the reaction Si(OH)$_3$-SiH$_2$F + HF (Si-Si cleavage, aqueous, Si cluster model) (3 additional explicit water molecules, 1 M etchant, associative mechanism) was studied in LC-ωPBE-D3(BJ)/SMD//B3LYP-D4 (remark: this method missed its lab check), where its ΔG‡ at 25 °C (maximum rise in G from the reactants or any prior minimum) equals 96.1 kJ/mol and its log10 of the Eyring rate constant per bond (s⁻¹) at 25 °C and 1 M etchant equals -4.0.
the aqueous cleavage of the Ge-Ge bond of GeH3-GeH3 (a cluster model of germanium) by HF2⁻ with NH4⁺ (3 additional explicit water molecules, 1 M preassociated etchant, direct pathway without adduct formation) was studied in ωB97M-V/C-PCM//B3LYP-D4 (remark: this method missed its lab check; ωB97M-V's barriers for Ge and SiGe are far above those from measured etch rates), where its ΔG‡ at 25 °C (maximum rise in G from the reactants or any prior minimum) equals 155.1 kJ/mol and its log10 of the reaction rate per bond in 1/s from the Eyring equation at 25 °C with the preassociated etchant complex at 1 M equals -14.4.
Within LC-ωPBE-D3(BJ)/SMD//B3LYP-D4, the aqueous oxidation of the Si-B bond of SiH2(OH)-BH3⁻ (a cluster model of boron-doped silicon) by ClO⁻ (etchant conc. 1 M, single-step oxidation, 3 added explicit H₂O) (remark: this method missed its lab check; continuum solvation is poor at so high a charge; only the oxidant's O transfer was searched, and its Cl transfer may be much faster) is found to have a ΔG‡ at 25 °C (maximum rise in G from the reactants or any prior minimum) of 100.7 kJ/mol and a log10 of the Eyring rate constant per bond (s⁻¹) at 25 °C and 1 M etchant of -4.8.
Within ωB97M-V/C-PCM//B3LYP-D4, the aqueous oxidation of the Si-H bond of Si(SiH3)F2-H (a cluster model of silicon) by H2O2 with HF (3 further explicit waters, etchant at 1 mol/L, its parts already together, multistep oxidation) (remark: this method missed its lab check) is found to have a ΔG‡ at 25 °C (maximum rise in G from the reactants or any prior minimum) of 92.0 kJ/mol and a log10 of the reaction rate per bond in 1/s from the Eyring equation at 25 °C with the preassociated etchant complex at 1 M of -3.3.
the aqueous cleavage of the Si-P bond of SiH2(OH)-PH2 (a cluster model of phosphorus-doped silicon) by HF with H3O⁺ (3 additional explicit water molecules, 1 M preassociated etchant, associative pathway) was studied in r²SCAN-D4/SMD//B3LYP-D4 (remark: this method missed its lab check), where its ΔG‡ at 25 °C (maximum rise in G from the reactants or any prior minimum) equals 50.5 kJ/mol and its log10 of the reaction rate per bond in 1/s from the Eyring equation at 25 °C with the preassociated etchant complex at 1 M equals 3.9.
Within LC-ωPBE-D3(BJ)/SMD//B3LYP-D4, the aqueous cleavage of the Si-O bond of Si(OH)F2-OSiH3 (a cluster model of SiO2) by OH⁻ (2 further explicit waters, etchant at 1 mol/L, associative path) (remark: this method missed its lab check) is found to have a ΔG‡ at 25 °C (maximum rise in G from the reactants or any prior minimum) of 55.8 kJ/mol and a log10 of the Eyring rate constant per bond (s⁻¹) at 25 °C and 1 M etchant of 3.0.
Mo–O bond cleavage in MoO$_2$(OH)-OMoO$_2$OH (a cluster model of MoO$_3$) by HF$_2$⁻ in aqueous solution (without additional explicit water molecules, etchant 1 mol L⁻¹, route in which the metal binds the incoming group first) was studied in LC-ωPBE-D3(BJ)/SMD//B3LYP-D4 (remark: this method missed its lab check; another path, with a much lower barrier, may be taken instead; the metal has fewer neighbors than in many solids, so may react far more easily than its film; the metal may hold too few waters; with so few waters the barrier may be far off; ωB97M-V's barriers on metals are below measured ones; forms with a further bridge, which can be much lower, were left out), where its ΔG‡ at 25 °C (maximum rise in G from the reactants or any prior minimum) equals 15.1 kJ/mol and its log10 of the Eyring rate constant per bond (s⁻¹) at 25 °C and 1 M etchant equals 10.1.
germanium-silicon bond oxidation by an aqueous etchant of H$_2$O$_2$ plus HF in the Ge(SiH$_3$)$_2$(OH)-SiH$_3$ cluster used to model SiGe (nonconcerted oxidation, 3 additional explicit H₂O, 1 M preformed etchant complex) was studied in r²SCAN-D4/SMD//B3LYP-D4 (remark: this method missed its lab check; ωB97M-V's barriers for Ge and SiGe are far above those from measured etch rates), where its ΔG‡ at 25 °C (maximum rise in G from the reactants or any prior minimum) equals 66.3 kJ/mol and its log10 of the reaction rate per bond in 1/s from the Eyring equation at 25 °C with the preassociated etchant complex at 1 M equals 1.2.
Si–O bond cleavage in Si(OH)$_3$-OSn(OH)$_3$ (tin silicate cluster model) by H$_3$PO$_4$ in aqueous solution (associative alternative to the lowest reaction path identified, at 1 M etchant with 3 more explicit waters) was studied in PBE0-D3(BJ)/SMD//B3LYP-D4 (remark: this method missed its lab check; the metal has fewer neighbors than in many solids, so may react far more easily than its film; the metal may hold too few waters; forms with a further bridge, which can be much lower, were left out), where its ΔG‡ at 25 °C (maximum rise in G from the reactants or any prior minimum) equals 62.8 kJ/mol.
Within LC-ωPBE-D3(BJ)/SMD//B3LYP-D4, the cleavage of the Si–O bond by HF in water for the Si(OH)F$_2$-OSiH$_3$ cluster model of SiO$_2$ (etchant at 1 mol/L, no additional explicit waters, associative path other than the lowest found) (remark: this method missed its lab check) is found to have a ΔG‡ at 25 °C (maximum rise in G from the reactants or any prior minimum) of 100.5 kJ/mol.
Within LC-ωPBE-D3(BJ)/SMD//B3LYP-D4, the aqueous cleavage of the Ga-O bond of Ga(OH)2(H2O)-OZn(OH)(H2O)2 (a cluster model of an oxide of In, Ga, Zn or Sn, such as IGZO or ITO) by oxalic acid (extra explicit H2O: 3, etchant: 1 mol/L, path: alternative to lowest found, mechanism: metal binds incoming group first) (remark: this method missed its lab check; rough, as a constrained structure stands in for a saddle; the metal has fewer neighbors than in many solids, so may react far more easily than its film; the metal may hold too few waters; ωB97M-V's barriers on metals are below measured ones; forms with a further bridge, which can be much lower, were left out) is found to have a ΔG‡ at 25 °C (maximum rise in G from the reactants or any prior minimum) of 51.2 kJ/mol.
the aqueous cleavage of the Si-N bond of Si(NH2)2(OH)-NHSiH3 (a cluster model of silicon nitride) by OH⁻ (2 further explicit waters, etchant at 1 mol/L, an alternative to the lowest path found, associative path) was studied in ωB97M-V/SMD//B3LYP-D4 (remark: this method missed its lab check; ωB97M-V's Si-N barriers are far below those from measured etch rates), where its ΔG‡ at 25 °C (maximum rise in G from the reactants or any prior minimum) equals 60.9 kJ/mol.
Within r²SCAN-D4/SMD//B3LYP-D4, the aqueous cleavage of the Si-N bond of SiF3-NHSiH3 (a cluster model of silicon nitride) by OH⁻ (4 further explicit waters, etchant at 1 mol/L, associative path) (remark: this method missed its lab check; ωB97M-V's Si-N barriers are far below those from measured etch rates) is found to have a ΔG‡ at 25 °C (maximum rise in G from the reactants or any prior minimum) of 45.5 kJ/mol and a log10 of the Eyring rate constant per bond (s⁻¹) at 25 °C and 1 M etchant of 4.8.
the aqueous Si(SiH$_3$)$_3$-SiH$_3$ + H$_3$O⁺ reaction (acid hydrolysis of the Si–Si bond in a cluster model of silicon) (adduct-free direct alternative to the lowest reaction path identified, at 1 M etchant with 3 more explicit waters) was studied in ωB97M-V/SMD//B3LYP-D4 (remark: this method missed its lab check; probably too high, as the hydronium must stay beside the bond), where its ΔG‡ at 25 °C (maximum rise in G from the reactants or any prior minimum) equals 215.9 kJ/mol.
the aqueous cleavage of the Si-Si bond of Si(NH2)3-SiH3 (a cluster model of silicon-rich nitride) by HF2⁻ (3 further explicit waters, etchant at 1 mol/L, associative path) was studied in PBE0-D3(BJ)/SMD//B3LYP-D4 (remark: this method missed its lab check; probably overstates the barrier, as another protonated group would leave first; a lower path may exist), where its ΔG‡ at 25 °C (maximum rise in G from the reactants or any prior minimum) equals 69.4 kJ/mol and its log10 of the Eyring rate constant per bond (s⁻¹) at 25 °C and 1 M etchant equals 0.6.
Si–C bond cleavage by HF in the low-k organosilicate cluster model Si(OH)$_3$-CH$_3$ in aqueous solution (1 further explicit water, etchant at 1 mol/L, an alternative to the lowest path found, dissociative path) was studied in ωB97M-V/C-PCM//B3LYP-D4 (remark: this method missed its lab check; rough, as a constrained structure stands in for a saddle), where its ΔG‡ at 25 °C (maximum rise in G from the reactants or any prior minimum) equals 189.9 kJ/mol.
Within PBE0-D3(BJ)/SMD//B3LYP-D4, Si–Ge bond cleavage in SiH$_2$(GeH$_3$)-GeH$_3$ (a cluster model of SiGe) by HF$_2$⁻ in aqueous solution (associative alternative to the lowest reaction path identified, at 1 M etchant with 2 more explicit waters) (remark: this method missed its lab check; ωB97M-V's barriers for Ge and SiGe are far above those from measured etch rates) is found to have a ΔG‡ at 25 °C (maximum rise in G from the reactants or any prior minimum) of 100.5 kJ/mol.
Si–O bond cleavage in Si(OSiH$_3$)(OH)$_2$-OH (a cluster model of SiO$_2$) by H$_2$F$_3$⁻ in aqueous solution (associative alternative to the lowest reaction path identified, at 1 M etchant with 3 more explicit waters) was studied in ωB97M-V/C-PCM//B3LYP-D4 (remark: this method missed its lab check), where its ΔG‡ at 25 °C (maximum rise in G from the reactants or any prior minimum) equals 52.2 kJ/mol.
the aqueous-phase attack of the H$_2$F$_3$⁻ ion that cleaves the Si–N bond of Si(NHSiH$_3$)$_2$(NH$_2$)-NHSiH$_3$ (a cluster representing silicon nitride) (3 additional explicit water molecules, 1 M etchant, associative mechanism) was studied in PBE0-D3(BJ)/SMD//B3LYP-D4 (remark: this method missed its lab check; probably overstates the barrier, as another protonated group would leave first; ωB97M-V's Si-N barriers are far below those from measured etch rates), where its ΔG‡ at 25 °C (maximum rise in G from the reactants or any prior minimum) equals 38.6 kJ/mol and its log10 of the Eyring rate constant per bond (s⁻¹) at 25 °C and 1 M etchant equals 6.0.
Within ωB97M-V/C-PCM//B3LYP-D4, the aqueous oxidation of the Si-H bond of Si-H on the dimer of a nine-atom cage cut from Si(100) and capped with H (a cluster model of silicon) by ClO⁻ (3 extra explicit H2O, [etchant] = 1 M, one-step oxidation, not the lowest path found) (remark: this method missed its lab check; only the oxidant's O transfer was searched, and its Cl transfer may be much faster) is found to have a ΔG‡ at 25 °C (maximum rise in G from the reactants or any prior minimum) of 88.2 kJ/mol.
the aqueous cleavage of the Si-H bond of SiH-H on an edge of a ten-atom cage cut from silicon and capped with H, as on a (100) face (a cluster model of silicon) by water (helped by H3PO4) (direct mechanism with no adduct intermediate, 3 additional explicit waters, etchant concentration 1 mol/L) was studied in LC-ωPBE-D3(BJ)/SMD//B3LYP-D4 (remark: this method missed its lab check), where its ΔG‡ at 25 °C (maximum rise in G from the reactants or any prior minimum) equals 134.6 kJ/mol and its log10 of the Eyring rate constant per bond (s⁻¹) at 25 °C and 1 M etchant equals -10.8.
the aqueous cleavage of the Si-C bond of Si(OH)2F-CH3 (a cluster model of a low-k organosilicate) by two HF (3 further explicit waters, etchant at 1 mol/L, its parts already together, an alternative to the lowest path found, associative path) was studied in DLPNO-CCSD(T)/CBS//B3LYP-D4 plus ωB97M-V/SMD solvation (remark: this method missed its lab check), where its ΔG‡ at 25 °C (maximum rise in G from the reactants or any prior minimum) equals 162.6 kJ/mol.
the Ga-N hydrolysis step in acidic wet etching of GaN (modeled by the Ga(OH)$_2$(H$_2$O)-NH$_2$ cluster) with aqueous H$_3$O⁺ (3 additional explicit water molecules, 1 M etchant, hydrolysis) was studied in ωB97M-V/C-PCM//B3LYP-D4 (remark: this method missed its lab check; the metal has fewer neighbors than in many solids, so may react far more easily than its film; the metal may hold too few waters; ωB97M-V's barriers on metals are below measured ones), where its ΔG‡ at 25 °C (maximum rise in G from the reactants or any prior minimum) equals 49.3 kJ/mol and its log10 of the Eyring rate constant per bond (s⁻¹) at 25 °C and 1 M etchant equals 4.2.
Within DLPNO-CCSD(T)/CBS//B3LYP-D4 plus ωB97M-V/SMD solvation, NH$_2$O⁻ attack on Si(SiH$_3$)(OH)$_2$-H (a cluster representing silicon) with Si–H cleavage in water (3 additional explicit water molecules, 1 M etchant, associative mechanism) (remark: this method missed its lab check; a lower path may exist) is found to have a ΔG‡ at 25 °C (maximum rise in G from the reactants or any prior minimum) of 76.4 kJ/mol and a log10 of the Eyring rate constant per bond (s⁻¹) at 25 °C and 1 M etchant of -0.6.